First-principles data

| crystal | case | method | remark | axial part b of the tungsten-183 hyperfine interaction (A∥ = a_iso + 2b) [MHz] |
|---|---|---|---|---|
| m-hafnium(IV) oxide | substitutional Ca on the Hf site complexed with substitutional W on the Hf site, charge -1, spin 1/2, about C1 symmetry, nucleus: W with 7 O at 1.90 to 2.22 Å, part of the defect and with the most spin | r²SCAN on HSE06 geometries | transition-metal guests' couplings missed their lab check; the orbital term is left out, and may be large; the isotropic part lacks core polarization; in a test radical the isotropic part was over 25% off the all-electron value | 32.2 |